First-principles data

[B3LYP-D4/C-PCM] TS1 for Ga–P bond cleavage in Ga(OH)₂(H₂O)-PH₂ (GaP cluster model) by aqueous OH⁻, 1 further explicit water, etchant at 1 mol/L, hydrolysis; at this point: Ga-O forms and Ga-P breaks: r(Ga–P_leaving) = 3.287 Å, abs(ν_imag) = 136 cm⁻¹, forming Ga–O bond distance = 2.004 Å, forming bond–leaving group bond angle = 69 degrees
[B3LYP-D4/C-PCM] fifth transition state in the aqueous oxidation of the Ga-P bond of Ga(OH)2(H2O)-PH2 (a cluster model of GaP) by H2O2 with H3O⁺, 3 further explicit waters, etchant at 1 mol/L, its parts already together, multistep oxidation; at this point: Ga-P breaks: r(Ga–P_leaving) = 3.017 Å, abs(ν_imag) = 66 cm⁻¹
[B3LYP-D4/C-PCM] the second transition state in the aqueous cleavage of the Ga-P bond of Ga(OH)2(H2O)-PH2 (a cluster model of GaP) by acetic acid, 3 further explicit waters, etchant at 1 mol/L, a path on which the metal first binds the new group; at this point: H transfer: r(Ga–P_leaving) = 2.360 Å, abs(ν_imag) = 1077 cm⁻¹
[B3LYP-D4/C-PCM] second reaction intermediate of Ga-P bond breaking in the wet etching of GaP by aqueous HF₂⁻ (cluster model Ga(OH)₂(H₂O)-PH₂), 3 further explicit waters, etchant at 1 mol/L, a path on which the metal first binds the new group; at this point: with the bond whole and a new group other than water on the metal: r(Ga–P_leaving) = 2.707 Å, new Ga–F bond length = 1.844 Å, angle θ between the newly formed bond and the bond to the leaving group (LG) = 84 degrees
[B3LYP-D4/C-PCM] the second intermediate in the aqueous cleavage of the Ga-P bond of Ga(OH)2(H2O)-PH2 (a cluster model of GaP) by H3PO4, 3 further explicit waters, etchant at 1 mol/L, a path on which the metal first binds the new group; at this point: with the bond whole and a new group other than water on the metal: r(Ga–P_leaving) = 2.640 Å
[B3LYP-D4/C-PCM] TS3 (Ga(OH)₂(H₂O)-PH₂ + HF, Ga–P cleavage path, GaP cluster model, aq.), 1 further explicit water, etchant at 1 mol/L, a path on which the metal first binds the new group; at this point: Ga-P breaks: r(Ga–P_leaving) = 3.814 Å, abs(ν_imag) = 48 cm⁻¹
[B3LYP-D4/C-PCM] second intermediate state on the reaction path for Ga–P bond rupture by HF in water-solvated Ga(OH)₂(H₂O)-PH₂ (cluster model for GaP), 1 further explicit water, etchant at 1 mol/L, a path on which the metal first binds the new group; at this point: with the bond whole and a new group other than water on the metal: r(Ga–P_leaving) = 2.423 Å, new Ga–F bond length = 1.826 Å, angle θ between the newly formed bond and the bond to the leaving group (LG) = 105 degrees
[B3LYP-D4/C-PCM] TS2 for cleavage of the Ga–P bond of the GaP model cluster GaCl₂(H₂O)-PH₂ by HCl in water, 3 further explicit waters, etchant at 1 mol/L, its parts already together, a path on which the metal first binds the new group; at this point: Ga-Cl forms: r(Ga–P_leaving) = 2.405 Å, abs(ν_imag) = 45 cm⁻¹, forming Ga–Cl bond distance = 2.763 Å, forming bond–leaving group bond angle = 75 degrees
[B3LYP-D4/C-PCM] second transition structure along the aqueous reaction pathway for water-induced Ga–P scission in GaP modeled as a Ga(OH)₂(H₂O)-PH₂ cluster, 4 further explicit waters, in pure water, hydrolysis; at this point: Ga-P breaks: r(Ga–P_leaving) = 2.861 Å, abs(ν_imag) = 38 cm⁻¹